## GaAlInScO6 [#146]
rSCAN results
calculated electronic band gap: 3.8 eV

## t-HfO2, (1 0 0)-oriented surface, 9.0 Å film
HSE06@PBE results
calculated electronic band gap: 4.8 eV
lab value: bulk HfO2 (amorphous): band gap = 5.7 eV (electron energy loss spectroscopy)

## B20 CoSi [P213], (001) surface, 8.8 Å film
RPBE results
calculated electronic band gap: 0.0 eV

## NbAsBr [#8]
DFT-LDA results
calculated electronic band gap: 0.0 eV

## ordered In0.5Ga0.5Te [#6], two-dimensional structure, 1 layer
HSE06 hybrid DFT results
calculated electronic band gap: 2.2 eV

## ordered Na0.5Li2.5P [#156], (11-20)-oriented surface, 6.5 Å film
HSE06 hybrid DFT results
calculated electronic band gap: 1.5 eV

## GaAlPAs [#6]
HSE06@PBE results
calculated electronic band gap: 2.0 eV

## 4H-SiC
r2SCAN meta-GGA results
calculated electronic band gap: 2.6 eV
lab value: band gap = 3.23 eV (4H, approximate)